Simulation summary

Task: estimate the transition-state theory on r²SCAN+rVV10 (no better than guessing on published processes) result for the initial uptake of HfCl4 after the inhibitor CF3COOH (100 Pa; a layer with a one-molecule gap in each cell wherever it stays) on bare Cu(111) surface relative to amorphous SiO2 with 4.1 OH nm⁻² (precursor supplied at 10 Pa) (remark: this method missed its lab check on sticking probabilities; first steps on ideal surfaces, not a film's selectivity; one patch of a glass that a learned potential made; the slab has a lower form; this approach missed its lab check on selectivity; uptake on Cu(111) is rough).
Answer: base-10 logarithm of the uptake rate on Cu(111) relative to SiO2 at 150 °C -0.1